First-principles data

[RPBE] Ta (Im-3m), under a constant hydrostatic pressure of 4 GPa, in tension along [111], other stresses relaxed, stress and strain counted from the hydrostatic state: true tensile stress at 1% strain = 2.03 GPa, true tensile stress at 2.5% strain = 4.98 GPa, true tensile stress at 5% strain = 9.29 GPa, true tensile stress at 7.5% strain = 12.0 GPa, true tensile stress at 8.8% strain = 12.4 GPa, true tensile stress at 9.4% strain = 12.4 GPa
[HSE06-D3//r2SCAN+rVV10] CoCp2 adsorbed on β-Si3N4(0001) with 6.0 NH2 and 6.0 NH per nm², coverage 0.67 per nm², intact (remark: not checked against measurements): E_ad (negative values indicate attraction to the surface) = -0.56 eV